First-principles data

Within RPBE, a (10-2)-oriented surface of Pd2ZnSi (P21) (slab: large) is found to have a ΔE_OH* (RPBE) of -0.40 eV, a ΔE_COOH* (RPBE) of -0.25 eV and a DFT-RPBE adsorption energy of OH relative to that of COOH of -0.15 eV.